DFT results

Within r2SCAN, V_S^0 in Li3SiS in R-3m (at the S-rich extreme) is found to have a ΔE_f of 5.11 eV.
Within r2SCAN+U+rVV10, LiCa2Mg12Ni4AlO20 in P-1 is found to have a ρ of 4.20 g/cm^3 and an energy relative to competing phases of 57 meV/atom.
chalcopyrite copper gallium sulfide was studied in r2SCAN, where its ionisation energy of a hydrogen-like donor equals 26.0 meV, its orbit radius of a donor electron in the hydrogenic model equals 28.3 Å and its static relative permittivity ε_r screening a point charge equals 9.8.
Within r2SCAN, Na3Fe2Co10As36 in P-3 is found to have a G of 92 GPa and a Young's modulus E of 220 GPa.
The (01-2) surface of Sc4Cr5Re2O28 in P1 was studied in HSE06, as a correction to r2SCAN+rVV10 (remark: from the mean of two faces 0.3 eV apart; the crystal distorts in a learned potential), where its E_vac − E_VBM (HSE06) equals 9.47 eV and its HSE06 electron affinity of the most stable surface equals 5.82 eV.
The (101) surface of KHf2N3 in I4/mmm was studied in r2SCAN (remark: may be polar), where its surface energy equals 1.59 J/m^2.
The (010) surface of CsNbB2O6 in Pmn21 was studied in r2SCAN, where its surface energy equals 0.38 J/m^2.
Within r2SCAN, PdSnTe in P213 is found to have a V/N of 23.7 Å³ per atom.
Within HSE06+D3, B3As2P in Imm2 is found to have a formation energy of -0.27 eV atom⁻¹.
Within r2SCAN, PaAl2 in P6/mmm is found to have a maximum local magnetic moment of 0.44 μB, a μ_0M of 0.00 T, a magnitude of the spin polarization at the Fermi level of 0.00 % and a ferromagnetic stabilization energy relative to the lowest competing magnetic order of -4 meV per magnetic atom.
Within DD-RSH-CAM with spin-orbit coupling, Ba3GaN3 in P63/m is found to have a calculated smallest vertical gap relative to the band gap E_g, both from DD-RSH-CAM of 0.11 eV.
Within r2SCAN, Sr3La5Mn4Ta4O24 in P1 is found to have a maximum local magnetic moment of 4.18 μB, a μ_0M of 0.20 T and a ferromagnetic stabilization energy relative to the lowest competing magnetic order of -3 meV per magnetic atom.